DFT results

| Compound | Theory | ΔE_ZPE,ads [eV] | net Bader charge of the adsorbate [e] | ΔΦ upon adsorption (1 adsorbate per 1.16 nm²) [eV] | Harmonic ν_max of the adsorbate [cm⁻¹] |
|---|---|---|---|---|---|
| SiH3Cl adsorbed on the Ni/Si termination of NiSi(111) | rev-vdW-DF2 | 0.01 | -0.03 | -0.20 | 2194 |